Calculated properties

Q: What does harmonic transition-state theory on optB88-vdW//rev-vdW-DF2 give for the reaction O2* → 2 O* on Ru(0001) precovered with 3.1 Me-amd per nm² (1.59 nm² cell, Me-amd: N,N'-dimethylacetamidinate) (remark: the same calculation in rev-vdW-DF2 missed its lab check on clean surfaces' barriers)?
A: The log10 of the forward rate constant in s⁻¹ (200 °C) is 12.7, the log10 of the forward rate constant in s⁻¹ (300 °C) is 12.8, the log10 of the forward rate constant in s⁻¹ (400 °C) is 12.8 and the log10 of the backward rate constant in s⁻¹ (300 °C, per site at unit coverages) is -17.1.

Task: estimate the harmonic transition-state theory on r²SCAN+rVV10//rev-vdW-DF2 result for MoF5(ads) → MoF4(ads) + F(ads) on MoSi2(112) (tetragonal, Si termination, I precoverage 5.6 nm⁻²) (1.24 nm² cell) (remark: the same calculation in rev-vdW-DF2 missed its lab check on clean surfaces' barriers; the surface itself rearranges; the layer rearranges into a higher form than its reference, and a lower one may exist; the search may have missed a lower arrangement of the layer; may be too fast, as any rise to the separated fragments isn't counted; further bonds break past the saddle).
Answer: log10 of the forward rate constant in s⁻¹ (200 °C) 6.0, log10 of the forward rate constant in s⁻¹ (300 °C) 7.0, log10 of the forward rate constant in s⁻¹ (400 °C) 7.6 and log10 of the reaction probability per collision from the gas (300 °C, if the layer doesn't block it) 0.0

Task: estimate the harmonic transition-state theory on optB88-vdW//rev-vdW-DF2 result for the reaction Co(CH3CH(CH3)NCHCNCH(CH3)CH3)(iPr-dad)* → Co(iPr-dad)* + CH3CH(CH3)NCHCNCH(CH3)CH3* on Co/Si-terminated CoSi2(110) (iPr-dad: 1,4-diisopropyl-1,4-diazabutadiene) (remark: the same calculation in rev-vdW-DF2 missed its lab check on barriers).
Answer: log10 of the forward rate constant in s⁻¹ (200 °C) 3.0, log10 of the forward rate constant in s⁻¹ (300 °C) 4.7, log10 of the forward rate constant in s⁻¹ (400 °C) 5.9 and log10 of the backward rate constant in s⁻¹ (300 °C, per site at unit coverages) -12.8

Task: estimate the harmonic transition-state theory on optB88-vdW//rev-vdW-DF2 result for SiH2OCH3* → CH3O* + SiH2* on HfSi(210) (Si-term., b < c < a) (remark: the same calculation in rev-vdW-DF2 missed its lab check on barriers).
Answer: log10 of the forward rate constant in s⁻¹ (200 °C) 8.8, log10 of the forward rate constant in s⁻¹ (300 °C) 9.7, log10 of the forward rate constant in s⁻¹ (400 °C) 10.3 and log10 of the backward rate constant in s⁻¹ (300 °C, per site at unit coverages) 7.0

Task: estimate the harmonic transition-state theory on RPBE//rev-vdW-DF2 result for SiF3* dissociation to SiF2* + F* at the (111) surface of platinum.
Answer: log10 of the forward rate constant in s⁻¹ (200 °C) -6.9, log10 of the forward rate constant in s⁻¹ (300 °C) -3.5, log10 of the forward rate constant in s⁻¹ (400 °C) -1.1 and log10 of the backward rate constant in s⁻¹ (300 °C, per site at unit coverages) 10.1

Task: estimate the harmonic transition-state theory on RPBE//rev-vdW-DF2 result for the reaction Hf(MeCp)2N* → Hf(MeCp)2* + N* on Hf/N-terminated HfN(100) (remark: an adsorbate's ring lies on the surface, and has nearly left its metal; the barrier may be far too high, as the path may not begin at the reactant's lowest pose).
Answer: log10 of the forward rate constant in s⁻¹ (200 °C) -15.3, log10 of the forward rate constant in s⁻¹ (300 °C) -10.5 and log10 of the forward rate constant in s⁻¹ (400 °C) -7.2

Q: What does harmonic transition-state theory on RPBE//rev-vdW-DF2 give for the step NH3* + Cl* → NH2* + HCl* on θ-CuAl2(101) terminated by Al/Cu?
A: The log10 of the forward rate constant in s⁻¹ (200 °C, per site at unit coverages) is -0.2, the log10 of the forward rate constant in s⁻¹ (300 °C, per site at unit coverages) is 2.1, the log10 of the forward rate constant in s⁻¹ (400 °C, per site at unit coverages) is 3.8 and the log10 of the backward rate constant in s⁻¹ (300 °C, per site at unit coverages) is 10.8.

Task: estimate the harmonic transition-state theory on optB88-vdW//rev-vdW-DF2 result for the surface step SiH3CH3(ads) → CH3(ads) + SiH3(ads) on Ni/Si-terminated NiSi(111) with a preadsorbed Cl coverage of 6.9 nm⁻² (1.16 nm² cell) (remark: the same calculation in rev-vdW-DF2 missed its lab check on clean surfaces' barriers; the barrier may be too high, as the path starts above the reactants' lowest state; the saddle has no imaginary mode on a rigid slab; the layer rearranges into a higher form than its reference, and a lower one may exist).
Answer: log10 of the forward rate constant in s⁻¹ (200 °C) -11.1, log10 of the forward rate constant in s⁻¹ (300 °C) -7.2, log10 of the forward rate constant in s⁻¹ (400 °C) -4.5 and log10 of the reaction probability per collision from the gas (300 °C, if the layer doesn't block it) -20.1

Q: What does harmonic transition-state theory on r²SCAN+rVV10//rev-vdW-DF2 give for the reaction Ir(MeCp)(chd)* → Ir(chd)* + (MeCp)* on Ir(111) precovered with 5.6 CO per nm² (1.61 nm² cell, chd: 1,3-cyclohexadiene) (remark: the same calculation in rev-vdW-DF2 missed its lab check on clean surfaces' barriers; includes a transfer of charge that depends on the cell, and is probably overstated; DFT didn't follow the whole path)?
A: The log10 of the forward rate constant in s⁻¹ (200 °C) is 4.5, the log10 of the forward rate constant in s⁻¹ (300 °C) is 5.8 and the log10 of the forward rate constant in s⁻¹ (400 °C) is 6.8.

Q: What does harmonic transition-state theory on RPBE//rev-vdW-DF2 give for the reaction Rh(CH3C(O)CHC(CH2)O)(cod)* → Rh(cod)* + CH3C(O)CHC(CH2)O* on Rh(100) (cod: 1,5-cyclooctadiene) (remark: a bond is so stretched that an adsorbate may be little more than its pieces; the saddle has no imaginary mode on a rigid slab; the barrier may be too low, as DFT didn't follow the whole path)?
A: The log10 of the forward rate constant in s⁻¹ (200 °C) is 7.3, the log10 of the forward rate constant in s⁻¹ (300 °C) is 8.2 and the log10 of the forward rate constant in s⁻¹ (400 °C) is 8.9.

Q: What does harmonic transition-state theory on RPBE//rev-vdW-DF2 give for the transfer of one iodine atom from AlI3* to the surface, leaving AlI2*, on F-modified RhAl(110) (Al/Rh-terminated, 11.9 preadsorbed F/nm²) (1.01 nm² cell) (remark: the surface itself rearranges; the layer rearranges into a lower form than its reference; an adsorbed state may be short-lived; it may split as it lands; the layer has a lower arrangement that the search missed; the saddle has no imaginary mode on a rigid slab; counts from the reactant's rearranged layer; may include a further rebuilding of the surface; may be too fast, as any rise to the separated fragments isn't counted)?
A: The log10 of the forward rate constant in s⁻¹ (200 °C) is 11.4, the log10 of the forward rate constant in s⁻¹ (300 °C) is 11.6 and the log10 of the forward rate constant in s⁻¹ (400 °C) is 11.7.

Q: What does harmonic transition-state theory on r²SCAN+rVV10//rev-vdW-DF2 give for the surface dissociation step AlHI* + * → AlH* + I* on Al/Ir-terminated IrAl(110) (remark: the same calculation in rev-vdW-DF2 missed its lab check on barriers; a bond is so stretched that an adsorbate may be little more than its pieces)?
A: The log10 of the forward rate constant in s⁻¹ (200 °C) is 4.1, the log10 of the forward rate constant in s⁻¹ (300 °C) is 5.5 and the log10 of the forward rate constant in s⁻¹ (400 °C) is 6.5.

Q: What does harmonic transition-state theory on RPBE//rev-vdW-DF2 give for the surface step SiH2I2* → SiH2I* + I* on the Ni termination of δ-Ni2Si(100) (cell axes b < a < c) covered beforehand with 2.9 PF3 per nm² (1.05 nm² cell) (remark: the layer rearranges into a higher form than its reference, and a lower one may exist; a pose with a barely broken bond is lower; an adsorbate has partly split; an adsorbed state may be short-lived; it may split as it lands)?
A: The log10 of the forward rate constant in s⁻¹ (200 °C) is 9.0, the log10 of the forward rate constant in s⁻¹ (300 °C) is 9.6 and the log10 of the forward rate constant in s⁻¹ (400 °C) is 10.0.

Q: What does harmonic transition-state theory on r²SCAN+rVV10//rev-vdW-DF2 give for the Ni(CO)* → Ni* + CO* step on aluminum-terminated NiAl(100) (remark: the same calculation in rev-vdW-DF2 missed its lab check on barriers; the barrier may be too low, as DFT didn't follow the whole path)?
A: The log10 of the forward rate constant in s⁻¹ (200 °C) is -0.7, the log10 of the forward rate constant in s⁻¹ (300 °C) is 1.7, the log10 of the forward rate constant in s⁻¹ (400 °C) is 3.3 and the log10 of the backward rate constant in s⁻¹ (300 °C, per site at unit coverages) is 4.9.

Q: What does harmonic transition-state theory on r²SCAN+rVV10//rev-vdW-DF2 give for the Al(CH3)2ClI* → Al(CH3)2Cl* + I* step on Al-terminated D0₂₃-ZrAl3(110) (remark: the same calculation in rev-vdW-DF2 missed its lab check on barriers; the saddle is mainly another motion than the bond's breaking)?
A: The log10 of the forward rate constant in s⁻¹ (200 °C) is 8.3, the log10 of the forward rate constant in s⁻¹ (300 °C) is 9.1, the log10 of the forward rate constant in s⁻¹ (400 °C) is 9.7 and the log10 of the backward rate constant in s⁻¹ (300 °C, per site at unit coverages) is 3.7.

Task: estimate the harmonic transition-state theory on RPBE//rev-vdW-DF2 result for the reaction Zn(C2H5)2* → Zn(C2H5)* + C2H5* on W(110) (remark: it probably has a faster way to split).
Answer: log10 of the forward rate constant in s⁻¹ (200 °C) 12.8, log10 of the forward rate constant in s⁻¹ (300 °C) 12.7, log10 of the forward rate constant in s⁻¹ (400 °C) 12.7, log10 of the backward rate constant in s⁻¹ (300 °C, per site at unit coverages) 4.9 and log10 of the reaction probability per collision from the gas (300 °C) -0.2

Task: estimate the harmonic transition-state theory on rev-vdW-DF2 result for the reaction Zr(cyclo[CCHCHCHCH])(Cp)* → Zr(Cp)* + cyclo[CCHCHCHCH]* on Si-terminated ZrSi2(021) (axes c < a < b) (remark: this method missed its lab check on barriers).
Answer: log10 of the forward rate constant in s⁻¹ (200 °C) -5.8, log10 of the forward rate constant in s⁻¹ (300 °C) -2.5, log10 of the forward rate constant in s⁻¹ (400 °C) -0.1 and log10 of the backward rate constant in s⁻¹ (300 °C, per site at unit coverages) 1.2

Q: What does harmonic transition-state theory on rev-vdW-DF2 give for the reaction SiHCl3* → SiCl3* + H* on Si-terminated C54-TiSi2(111) precovered with 13.2 F per nm² (1.36 nm² cell) (remark: this method missed its lab check on clean surfaces' barriers; the surface itself rearranges; the layer rearranges into a lower form than its reference; the barrier may be too high, as the path starts above the reactants' lowest state; counts from the reactant's rearranged layer; the top may be too high, as its layer is in a higher form than the reactant's; the search may have missed a lower arrangement of the layer; may include a further rebuilding of the surface; the layer is metastable; may be too fast, as any rise to the separated fragments isn't counted)?
A: The log10 of the forward rate constant in s⁻¹ (200 °C) is -10.1, the log10 of the forward rate constant in s⁻¹ (300 °C) is -6.2 and the log10 of the forward rate constant in s⁻¹ (400 °C) is -3.4.

Task: estimate the harmonic transition-state theory on RPBE//rev-vdW-DF2 result for Mo(NH3)(PF3)4* → Mo(NH3)(PF3)3* + PF3* on the Mo/N-terminated β-Mo2N(001) surface (remark: only an estimate, as no saddle converged).
Answer: log10 of the forward rate constant in s⁻¹ (200 °C) 5.5, log10 of the forward rate constant in s⁻¹ (300 °C) 6.7, log10 of the forward rate constant in s⁻¹ (400 °C) 7.5 and log10 of the backward rate constant in s⁻¹ (300 °C, per site at unit coverages) -3.7

Task: estimate the harmonic transition-state theory on r²SCAN+rVV10//rev-vdW-DF2 result for the reaction ScCp3* → ScCp2* + (Cp)* on Al/Sc-terminated Al3Sc(111) precovered with 2.5 CH3CH(CH2)CH3 per nm² (2.03 nm² cell) (remark: the same calculation in rev-vdW-DF2 missed its lab check on clean surfaces' barriers; the barrier may be too high, as the path starts above the reactants' lowest state; only an estimate, as no saddle converged; may be too fast, as any rise to the separated fragments isn't counted).
Answer: log10 of the forward rate constant in s⁻¹ (200 °C) 5.3, log10 of the forward rate constant in s⁻¹ (300 °C) 6.5 and log10 of the forward rate constant in s⁻¹ (400 °C) 7.4

Q: What does harmonic transition-state theory on r²SCAN+rVV10//rev-vdW-DF2 give for the reaction IrF6* → IrF5* + F* on Si-terminated IrSi(011) (axes b < a < c) precovered with 7.6 CH3 per nm² (1.57 nm² cell) (remark: the same calculation in rev-vdW-DF2 missed its lab check on clean surfaces' barriers; the layer rearranges into a higher form than its reference, and a lower one may exist; may be too fast, as any rise to the separated fragments isn't counted)?
A: The log10 of the forward rate constant in s⁻¹ (200 °C) is 11.3, the log10 of the forward rate constant in s⁻¹ (300 °C) is 11.5 and the log10 of the forward rate constant in s⁻¹ (400 °C) is 11.6.

Task: estimate the harmonic transition-state theory on r²SCAN+rVV10//rev-vdW-DF2 result for the loss of one H atom from adsorbed CH3OH to the Mo(321) surface, leaving CH2OH* and H*, at a N(CH3)2 precoverage of 3.6 per nm² (1.11 nm² cell) (remark: the same calculation in rev-vdW-DF2 missed its lab check on clean surfaces' barriers).
Answer: log10 of the forward rate constant in s⁻¹ (200 °C) 4.7, log10 of the forward rate constant in s⁻¹ (300 °C) 6.1, log10 of the forward rate constant in s⁻¹ (400 °C) 7.1, log10 of the backward rate constant in s⁻¹ (300 °C, per site at unit coverages) 2.0 and log10 of the reaction probability per collision from the gas (300 °C, if the layer doesn't block it) -6.8

Task: estimate the harmonic transition-state theory on r²SCAN+rVV10//rev-vdW-DF2 result for the WF4–O bond-breaking step WOF4* → WF4* + O* on Si-terminated t-WSi2(112) with 3.2 N(CH3)2 nm⁻² preadsorbed (1.24 nm² cell) (remark: the same calculation in rev-vdW-DF2 missed its lab check on clean surfaces' barriers; the barrier may be too high, as the path starts above the reactants' lowest state; the surface itself rearranges; a lower path, on which other bonds change too, may exist; only an estimate, as no saddle converged; may be too fast, as any rise to the separated fragments isn't counted; further bonds break past the saddle).
Answer: log10 of the forward rate constant in s⁻¹ (200 °C) 1.8, log10 of the forward rate constant in s⁻¹ (300 °C) 3.4 and log10 of the forward rate constant in s⁻¹ (400 °C) 4.5

Task: estimate the harmonic transition-state theory on r²SCAN+rVV10//rev-vdW-DF2 result for the surface reaction SiH4_ad → SiH3_ad + H_ad on Si-terminated NbSi2(10-12) in the presence of 6.5 coadsorbed Br per nm² (1.53 nm² cell) (remark: the same calculation in rev-vdW-DF2 missed its lab check on clean surfaces' barriers; the surface itself rearranges).
Answer: log10 of the forward rate constant in s⁻¹ (200 °C) 3.6, log10 of the forward rate constant in s⁻¹ (300 °C) 4.8, log10 of the forward rate constant in s⁻¹ (400 °C) 5.6, log10 of the backward rate constant in s⁻¹ (300 °C, per site at unit coverages) 4.8 and log10 of the reaction probability per collision from the gas (300 °C, if the layer doesn't block it) -7.5

Q: What does harmonic transition-state theory on r²SCAN+rVV10//rev-vdW-DF2 give for the ring-opening step cyclo[CCHCHCHCH]* → CHCHCHCHC* on Al/Ru-terminated RuAl(110) (remark: the same calculation in rev-vdW-DF2 missed its lab check on barriers; the slab's lower magnetic state isn't used)?
A: The log10 of the forward rate constant in s⁻¹ (200 °C) is 8.4, the log10 of the forward rate constant in s⁻¹ (300 °C) is 9.2, the log10 of the forward rate constant in s⁻¹ (400 °C) is 9.8 and the log10 of the backward rate constant in s⁻¹ (300 °C) is 5.1.

Task: estimate the harmonic transition-state theory on r²SCAN+rVV10//rev-vdW-DF2 result for the surface step CoH(PF3)4(ads) → CoH(PF3)3(ads) + PF3(ads) on Co/Si-terminated CoSi(100) with a preadsorbed I coverage of 3.8 nm⁻² (1.56 nm² cell) (remark: the same calculation in rev-vdW-DF2 missed its lab check on clean surfaces' barriers; the search may have missed a lower arrangement of the layer; the slab's lower magnetic state isn't used; may be too fast, as any rise to the separated fragments isn't counted).
Answer: log10 of the forward rate constant in s⁻¹ (200 °C) -3.6, log10 of the forward rate constant in s⁻¹ (300 °C) -0.8, log10 of the forward rate constant in s⁻¹ (400 °C) 1.1 and log10 of the reaction probability per collision from the gas (300 °C, if the layer doesn't block it) -11.2

Q: What does harmonic transition-state theory on rev-vdW-DF2 give for the surface reaction Ni(CH3)Cl_ads + H_ads → NiCl_ads + CH4_ads on Al-terminated Ni2Al3(10-11) (remark: this method missed its lab check on barriers; the saddle is only one stage's, and another may be higher; DFT didn't follow the whole path)?
A: The log10 of the forward rate constant in s⁻¹ (200 °C, per site at unit coverages) is 0.8, the log10 of the forward rate constant in s⁻¹ (300 °C, per site at unit coverages) is 2.9, the log10 of the forward rate constant in s⁻¹ (400 °C, per site at unit coverages) is 4.5 and the log10 of the backward rate constant in s⁻¹ (300 °C, per site at unit coverages) is 2.2.

Q: What does harmonic transition-state theory on r²SCAN+rVV10//rev-vdW-DF2 give for the reaction HCO* → CH* + O* on Si-terminated Mo5Si3(110) (remark: the same calculation in rev-vdW-DF2 missed its lab check on barriers)?
A: The log10 of the forward rate constant in s⁻¹ (200 °C) is 6.6, the log10 of the forward rate constant in s⁻¹ (300 °C) is 7.8, the log10 of the forward rate constant in s⁻¹ (400 °C) is 8.6 and the log10 of the backward rate constant in s⁻¹ (300 °C, per site at unit coverages) is -6.3.

Task: estimate the harmonic transition-state theory on RPBE//rev-vdW-DF2 result for the reaction SiHCl3* → SiCl3* + H* on Si-terminated NiSi2(111) precovered with 5.2 CH2CHCH2 per nm² (1.15 nm² cell) (remark: the surface itself rearranges; the layer has a lower arrangement that the search missed; the search may have missed a lower arrangement of the layer; no saddle was found on the path; may be too fast, as any rise to the separated fragments isn't counted; the reactant is unbound in this method, so this means little).
Answer: log10 of the forward rate constant in s⁻¹ (200 °C) -1.7, log10 of the forward rate constant in s⁻¹ (300 °C) 1.0 and log10 of the forward rate constant in s⁻¹ (400 °C) 2.9

Task: estimate the harmonic transition-state theory on optB88-vdW//rev-vdW-DF2 result for the reaction Al(CH3)2Cl* → Al(CH3)Cl* + CH3* on Al-terminated γ-TiAl(110) precovered with 17.5 F per nm² (1.37 nm² cell) (remark: the same calculation in rev-vdW-DF2 missed its lab check on clean surfaces' barriers; the surface itself rearranges; the layer has a lower arrangement that the search missed; the barrier may be too high, as the path starts above the reactants' lowest state; the search may have missed a lower arrangement of the layer; may include a further rebuilding of the surface; DFT didn't follow the whole path; may be too fast, as any rise to the separated fragments isn't counted).
Answer: log10 of the forward rate constant in s⁻¹ (200 °C) -0.8, log10 of the forward rate constant in s⁻¹ (300 °C) 1.6 and log10 of the forward rate constant in s⁻¹ (400 °C) 3.3

Task: estimate the harmonic transition-state theory on r²SCAN+rVV10//rev-vdW-DF2 result for the reaction AlH(CH3)* → Al(CH3)* + H* on Al/Cu-terminated η2-CuAl(001) (axes b < c < a) (remark: the same calculation in rev-vdW-DF2 missed its lab check on barriers).
Answer: log10 of the forward rate constant in s⁻¹ (200 °C) 4.0, log10 of the forward rate constant in s⁻¹ (300 °C) 5.7, log10 of the forward rate constant in s⁻¹ (400 °C) 6.9 and log10 of the backward rate constant in s⁻¹ (300 °C, per site at unit coverages) 9.8